DFT results

Calculations on the (110) surface of vacancy-ordered double perovskite Cs2SnCl6 [Fm-3m] (14.6 Å thin film) with PET-MAD-S 1.6 (machine-learned potential) yield a surface energy of 0.12 J/m2.
Calculations on the (110) surface of Na3Bi [Fm-3m] (13.4 Å thin film) with PBEsol+D3(BJ) (remark: doubtful: it includes the strain energy of another functional's geometry) yield a surface energy of 0.62 J/m2.
Calculations on the (10-11) surface of Co2Ni2Cu [R-3m] (6.4 Å thin film) with r2SCAN+rVV10 (remark: doubtful: it includes the strain energy of another functional's geometry) yield a surface energy of 2.74 J/m2.
Calculations on the (10-10) surface of MgZn2-type CaLi2 (15.9 Å thin film) with r2SCAN meta-GGA yield a surface energy of 0.54 J/m2.
With PET-OMAD-S (machine-learned potential), we obtain for the (110) surface of PtAu [P4/mmm] (12.1 Å thin film) a surface energy of 1.64 J/m2.
With WC, we obtain for the (110) surface of Pb5Se4Te [C2/m] (8.2 Å film) (remark: doubtful: it includes the strain energy of another functional's geometry) a surface energy of 0.48 J/m2.
With r2SCAN meta-GGA, we obtain for the (110) surface of MgAgSb [F-43m] (4.6 Å film) (remark: doubtful: it includes the strain energy of another functional's geometry) a surface energy of 0.64 J/m2.
Calculations on the (101) surface of BaCo2As2 [I4/mmm] (3.7 Å thin film) with WC (remark: doubtful: it includes the strain energy of another functional's geometry) yield a surface energy of 1.22 J/m2.
With DFT (PBEsol), we obtain for the (010) surface of Hf2ZrWC4 [C2/m] (6.4 Å film) a surface energy of 3.34 J/m2.
With vdW-DF-cx, we obtain for the (010) surface of ordered Ge0.5Si0.5O2 [P21/c] (6.5 Å thin film) (remark: doubtful: it includes the strain energy of another functional's geometry) a surface energy of 1.37 J/m2.
Calculations on the (010) surface of Al6As4SbP [Cm] (6.1 Å film) with PBEsol+D3(BJ) (remark: doubtful: it includes the strain energy of another functional's geometry) yield a surface energy of 1.09 J/m2.
With vdW-DF-C09, we obtain for the (010) surface of Bi4PO4Cl [C2/m] (7.7 Å thin film) (remark: doubtful: it includes the strain energy of another functional's geometry) a surface energy of 0.91 J/m2.
Calculations on the (001) surface of FeB-type MnB [Pnma] (8.2 Å thin film) with DFT (PBE) yield a surface energy of 3.24 J/m2.
With DFT (PBEsol), we obtain for the (101) surface of ordered Sr0.5Ba0.5H2 [P4/mmm] (3.5 Å thin film) (remark: doubtful: it includes the strain energy of another functional's geometry) a surface energy of 0.35 J/m2.
Calculations on the (100) surface of alpha-PbO2-type GeO2 [Pbcn] (4.4 Å film) with PBE+D3 (remark: doubtful: it includes the strain energy of another functional's geometry) yield a surface energy of 1.44 J/m2.
Calculations on the (010) surface of rammelsbergite (NiAs2) [Pnnm] (5.8 Å film) with MACE-MPA-0 (machine-learned potential) yield a surface energy of 0.68 J/m2.
Calculations on the (11-20) surface of MnBi [P63/mmc] (4.3 Å thin film) with DFT-LDA (remark: doubtful: it includes the strain energy of another functional's geometry) yield a surface energy of 0.80 J/m2.
With r2SCAN meta-GGA, we obtain for the (110) surface of zinc blende ZnS (5.8 Å thin film) (remark: doubtful: it includes the strain energy of another functional's geometry) a surface energy of 0.58 J/m2.
Calculations on the (0001) surface of beta-MoSi2 [P6222] (8.8 Å film) with DFT (PBEsol) yield a surface energy of 2.29 J/m2.
With MEAM (force field), we obtain for the (001) surface of MnFe2Co2 [Immm] (12.3 Å thin film) a surface energy of 2.23 J/m2.
With DFT (PBEsol), we obtain for the (010) surface of PdNiGe2 [P21/m] (5.2 Å thin film) a surface energy of 1.43 J/m2.
With PET-MAD-S 1.6 (machine-learned potential), we obtain for the (110) surface of CaHF [F-43m] (7.6 Å thin film) a surface energy of 0.67 J/m2.
Calculations on the (11-20) surface of ordered Ga0.5In0.5N [R-3m] (4.8 Å thin film) with PET-OMAD-S+D3(BJ) (machine-learned potential) yield a surface energy of 2.23 J/m2.
Calculations on the (110) surface of zinc blende CdS [F-43m] (8.3 Å thin film) with DFT (PBEsol) yield a surface energy of 0.42 J/m2.